{"compound": "2H-CuScO2", "space_group": "P63/mmc", "system": "on the lattice of CuInO2", "method": "GW (G₀W₀@PBE)", "calculated Eg [eV]": 3.53, "lab value": "unstrained CuScO2 (phase not stated): band gap 3.5 eV"}
{"compound": "NbSb2Ta5", "space_group": "P-4m2, #115", "system": "biaxial ε∥ = +2%, (001) plane", "method": "r2SCAN meta-GGA", "calculated Eg [eV]": 0.00}
{"compound": "TaNbP2", "space_group": "Imm2", "system": "+1.5% uniaxial strain along [010]", "method": "DFT (PBE)", "energy relative to the unstrained structure [meV/atom]": 2.716, "uniaxial stress (tension positive) [GPa]": 3.502}
{"compound": "SiGe", "space_group": "P3m1", "method": "rev-vdW-DF2", "V/N [Å³ per atom]": 22.0}
{"compound": "BiIn2Ni6Sb", "space_group": "Pmm2, #25", "system": "biaxial ε∥ = -1%, (100) plane", "method": "PET-OMat-S (machine-learned potential)", "V/N [Å³ per atom]": 16.1}
{"compound": "Zr3Al3C5", "space_group": "P63/mmc", "method": "r2SCAN meta-GGA", "V/N [Å³ per atom]": 12.2}
{"compound": "AgBaCrF6", "space_group": "P-31c, #163", "method": "PBE+U", "maximum site-projected spin moment [μB]": 2.920}
{"compound": "CaGa2O6Zr", "space_group": "I-42m, #121", "system": "P = 5 GPa", "method": "DFT (PBEsol)", "V/N [Å³ per atom]": 10.4}